## Na2PbGeSe4 (Cm), +0.75% biaxial strain in the (010) plane
PBEsol results
V/N: 24.5 A^3/atom